methyl-terminated amorphous SiO₂ with residual OH (2.8 Si-CH₃ and 1.4 OH per nm²), a model of SiOCH, reaction [CH2O3S]H* + RuO4 → [CH2O3S]ORuO2(OH)* at a full inhibitor layer of methanesulfonic acid (bound by MeSO3H + OH* → CH3SO3* + H2O; 0.7 per nm²), 1.45 nm² cell / r²SCAN+rVV10 (remark: an unconfirmed saddle; one patch of a glass that a learned potential made; the slab may have a lower form) / reacting H-O distance at the transition state: 1.10 Å / reacting C-O distance at the transition state: 2.24 Å / reacting C-H distance at the transition state: 1.51 Å